Task: estimate the r2SCAN result for Ta2LiKS6 [Cmmm].
Answer: DOS within ~0.2 eV of E_F 0.163 states/eV per atom